Mg4ZrSnO8 (P2/m, #10) by DFT (PBEsol) -> total (electronic + ionic) dielectric constant 14.4
Na2InBiIBr5 (P1, #1) by DFT (PBEsol) -> total (electronic + ionic) dielectric constant 14.4
Zn4SeS2Te (I-4, #82), (100)-plane biaxial strain: +1% by r2SCAN meta-GGA -> total (electronic + ionic) dielectric constant 9.7
CsHSe (P21/m, #11) by DFT (PBEsol) -> total (electronic + ionic) dielectric constant 6.7
CdB2PbO6 (R-3, #148), (10-10) plane strained biaxially by +2.4%, remaining dimensions unchanged by r2SCAN meta-GGA -> total (electronic + ionic) dielectric constant 11.7
Rb2AgRhF6 (Fm-3m, #225) by DFT (PBEsol) (remark: doubtful) -> total (electronic + ionic) dielectric constant 8.9
ZnIn2SnO6 (R3, #146), [0001] axis strained uniaxially by -2.4% by r2SCAN meta-GGA -> total (electronic + ionic) dielectric constant 13.0
Mg3V2O8 (R-3m, #166) by r2SCAN meta-GGA -> total (electronic + ionic) dielectric constant 8.7 [experimental value: Mg3V2O8 (orthorhombic, Cmce): static permittivity = 9.1 (ceramic, at microwave frequency)]
Na2Li2SnO4 (C2/m) by r2SCAN meta-GGA -> total (electronic + ionic) dielectric constant 7.1
AlGaN2 (R3m, #160), (0001)-plane biaxial strain: -1.6% by DFT (PBEsol) -> total (electronic + ionic) dielectric constant 9.1
La4N2S3 (C2/c), -3% uniaxial strain along [010] by DFT (PBEsol) -> total (electronic + ionic) dielectric constant 19.6
B1 MgSe by r2SCAN meta-GGA -> total (electronic + ionic) dielectric constant 17.1
Y2CN2O2 (P-3m1, #164), in the unit cell of Lu2CN2O2 by DFT (PBEsol) -> total (electronic + ionic) dielectric constant 10.3
K2BaTa2O7 (I4/mmm) by DFT (PBEsol) (remark: doubtful: two programs disagree under PBEsol) -> total (electronic + ionic) dielectric constant 40.1
Mg2Zn3Te5 (I-4m2, #119), [110] axis strained uniaxially by +0.75% by r2SCAN meta-GGA -> total (electronic + ionic) dielectric constant 9.2
wurtzite ZnSe (P63mc, #186), (10-10)-plane biaxial strain: -1.5% by r2SCAN+D4 -> total (electronic + ionic) dielectric constant 8.9 [experimental value: unstrained ZnSe (F-43m): static permittivity = 9.1 (clamped)]
Al2PAs (P3m1), +3% uniaxial strain along [0001] by DFT (PBEsol) -> total (electronic + ionic) dielectric constant 11.2
YScInN3 (P3m1, #156) by DFT (PBEsol) -> total (electronic + ionic) dielectric constant 45.4
BaScTe3 (C2/m, #12) by r2SCAN meta-GGA (remark: doubtful: it relaxed to a cell whose proportions differ from the given one's by over 8%) -> total (electronic + ionic) dielectric constant 17.1
K6OTe2 (Fm-3m, #225) by N12 (remark: doubtful) -> total (electronic + ionic) dielectric constant 10.7
Na2ZnGeSeS3 (Cm, #8), in the unit cell of Na2ZnSnSeS3 by r2SCAN meta-GGA -> total (electronic + ionic) dielectric constant 7.9
KNaBa2Br6 (R3, #146), (0001)-plane biaxial strain: -0.75% by DFT (PBEsol) -> total (electronic + ionic) dielectric constant 6.2
NaCdPO4 (I-4, #82), (100) plane strained biaxially by +3%, remaining dimensions unchanged by r2SCAN meta-GGA -> total (electronic + ionic) dielectric constant 5.9
Sn2CN4 (Aea2) by r2SCAN meta-GGA -> total (electronic + ionic) dielectric constant 10.4